Computed values

CpMo(CO)2(allyl) + SiH₂Cl₂ → CpMo(CO)2H + SiHCl₂CH₂CHCH₂ exchange in the gas phase
functional: ωB97X-D3(BJ)
bond length r(Mo–C) (reactant 1, reacting bond): 2.20 Å
MBO(Mo–C) for the reacting bond in the first reactant: 1.98
Hirshfeld atomic charge on molybdenum in reactant 1: 0.38 e
Si–H bond length (reacting bond, second reactant): 1.47 Å
MBO of the reacting Si–H bond in reactant 2: 0.94
Hirshfeld atomic charge q(Si) in the second reactant: 0.35 e

transition state of the gas-phase ligand exchange Mo(CH2CHCH2)Cp(CO)2 + SiH(CH3)3 → MoHCp(CO)2 + Si(CH2CHCH2)(CH3)3, singlet pathway
functional: ωB97X-D3(BJ)
interatomic distance R(Mo-C) of the cleaving bond: 2.41 Å
Mayer bond order of the breaking Mo–C bond: 0.47
interatomic distance R(Si-H) of the cleaving bond: 2.13 Å
Mayer bond order of the breaking Si–H bond: 0.17
d(Mo–H) of the forming bond: 1.71 Å
Mayer bond order of the incipient Mo···H bond: 0.71

reactant complex of the gas-phase protolysis MoCp2Cl2 + N2H4 → Mo(NH2NH)CpCl2 + CpH, in the singlet electronic state
functional: ωB97X-D3(BJ)
molybdenum–carbon distance for the bond that the reaction cleaves: 2.25 Å
bond order (Mayer) of the Mo–C bond broken on going from reactants to products: 2.58
hydrogen–nitrogen distance for the bond that the reaction cleaves: 1.02 Å
bond order (Mayer) of the H–N bond broken on going from reactants to products: 0.96
Mo–N distance (bond formed in the reaction): 4.11 Å
Mo-N MBO (bond formed on reaction): 0.00